| compound | functional | remark | result |
|---|---|---|---|
| the gas-phase reaction ZnH(SiH3) → Zn(SiH3) + H | CCSD(T)//PBE0-D3(BJ) | - | DH_298 (bond dissociation enthalpy) 327.0 kJ/mol |
| gas-phase reaction Ti(NMe2)(OH)3 → Ti(OH)3 + NMe2 | ωB97M(2)//PBE0-D3(BJ) | not checked against measurements | DH_298 (bond dissociation enthalpy) 298.9 kJ/mol |
| gas-phase reaction CoCp(CO)(NH3) → CoCp(NH3) + CO | PBE0-D3(BJ) | this method missed its lab check; a ground state's spin is unsure | DH_298 (bond dissociation enthalpy) 127.4 kJ/mol; entropy of reaction, ΔS_rxn (T = 298 K, P = 1 bar) 141 J/(mol K) |
| gas-phase reaction TaH4 → TaH3 + H | PBE0-D3(BJ) | not checked against measurements; spin-orbit coupling is treated only roughly | DH_298 (bond dissociation enthalpy) 292.2 kJ/mol; entropy of reaction, ΔS_rxn (T = 298 K, P = 1 bar) 115 J/(mol K) |
| the gas-phase reaction VCl3(NiPr2) → VCl3 + NiPr2 | CCSD(T)//PBE0-D3(BJ) | not checked against measurements; the program warned about an electronic state | DH_298 (bond dissociation enthalpy) 318.7 kJ/mol |